First-principles data

r²SCAN gives the hafnium tin oxide HfSnO4 (Cmmm, No. 65) ((001) biaxial strain, ε = -0.5%) a longest distance from O to its first shell of neighbours of 2.078 Å and a strain normal to the (001) plane of 0.328 %. HISS gives the calcium manganese fluoride CaMnF6 (R-3, No. 148) ([0001] axis strained by -4.5%, remaining dimensions unchanged) a calculated band gap of 6.90 eV. PET-MAD-S 1.6 (machine-learned potential) predicts that CaInAlCl4F2 (C2, No. 5) has a formation energy of -2.46 eV per atom. mBEEF predicts that Ba8Ge2AsP (I4/mmm, No. 139) has a formation energy of -0.78 eV per atom. HSE predicts that Nb3Au (Pm-3n) (+3% biaxial strain in the (111) plane) has a calculated band gap of 0.00 eV. Measurements on unstrained Nb3Au (A15, Pm-3n) find a band gap of 0 eV (a metal, no gap). GGA-PBEsol gives the magnesium lead sulfide MgPb3S4 (C2/m, No. 12) (remark: doubtful) a static dielectric constant of 61.5. vdW-DF3-opt2 predicts that Sr3SSe2 (P-3m1, No. 164) has a hole mass (harmonic mean over directions) of 0.479 m_e. r²SCAN predicts that Y6Co4NiPd intermetallic (I4/mmm, No. 139) (uniaxially strained by -1.2% along [100]) has a net magnetic moment of 0.19 μB per atom.